Computed values

gaseous AsH2(OSiMe3)⁺, doublet, cation of: (trimethylsiloxy)arsine; ωB97X-D3(BJ); distance from central As to ligand H: 1.510 angstrom; interatomic distance d(As-O): 1.679 angstrom; bond angle ∠(H–As–H): 109 °; narrowest H–As–O angle: 105 °; ∠(H–As–O)_max: 110 °
gaseous AsH2(NMe2)⁻, doublet, anion of: (dimethylamino)arsine; ωB97X-D3(BJ) (remark: the ion is at best metastable); distance from central As to ligand H: 1.523 angstrom; interatomic distance d(As-N): 2.387 angstrom; bond angle ∠(H–As–H): 94 °; narrowest H–As–N angle: 83 °; ∠(H–As–N)_max: 85 °
gaseous AsHEt, name: ethylhydridoarsenic; ωB97X-D3(BJ); distance from central As to ligand H: 1.524 angstrom; distance from central As to ligand C: 1.967 angstrom; angle subtended at As by C and H: 95 °
gaseous AsH3⁺, doublet, cation of: arsine; ωB97X-D3(BJ); distance from central As to ligand H: 1.493 angstrom; bond angle ∠(H–As–H): 112 °
gaseous AsH(OMe)⁻, singlet, anion of: hydrido(methoxo)arsenic; ωB97X-D3(BJ); distance from central As to ligand H: 1.547 angstrom; interatomic distance d(As-O): 1.876 angstrom; angle subtended at As by H and O: 95 °